Simulation summary

Task: estimate the DFT (r2SCAN) result for a sheet of CuI.
Answer: ionisation energy 4.96 eV

Q: What does PET-OMat-S (machine-learned potential) give for antiperovskite Co$_3$SnC ((001) in-plane biaxial strain of -2.4%)?
A: The average volume per atom is 11.0 A^3/atom.